Simulation summary

At the r²SCAN level, an O vacancy near the interface between monoclinic HfO₂(001) and amorphous SiO₂, HfO₂ on top (5.9 Å into the monoclinic HfO2 from interface 2, at a site bonded to 3 Hf) (remark: one site in one model; the same calculation in HSE06 missed its lab check) shows a (+2/+1) charge transition level above the VBM of monoclinic HfO₂ of 3.01 eV, a (+1/0) charge transition level above the VBM of monoclinic HfO₂ of 3.46 eV and a (0/-1) charge transition level above the VBM of monoclinic HfO₂ of 4.55 eV.